First-principles data

hafnium oxide (HfO2) in Pca21, fluorine–yttrium complex (F_O–Y_Hf), charge -1, spin 1/2, on the O site with 3 Hf at a mean 2.10 Å, about C1 symmetry, nucleus: Hf with 6 O at 2.07 to 2.40 Å and 1 F at 2.16 Å, with the most spin; DFT-HSE06 (remark: this charge is never the stable one; the electron may be partly the host's own); Voronoi spin population of the atom 0.276 electrons; spin-up minus spin-down s occupation in the atom's PAW sphere 0.002 electrons; spin-up minus spin-down p occupation in the atom's PAW sphere 0.003 electrons; d-orbital spin population in the atom's PAW sphere 0.236 electrons
supported Ru_4 cluster on θ-TaN(0001) terminated by a complete NH layer at the next N positions, lowest form found, unreacted with the surface; DFT-PBEsol (remark: the same calculation in r2SCAN+rVV10 missed its lab check; the intact adatom is only metastable; rests on an intact structure that is metastable against reacting with the surface; an idealized termination); per-atom dissociation energy of the supported cluster into isolated adatoms 0.88 eV; detachment energy of one atom to an isolated adatom 1.19 eV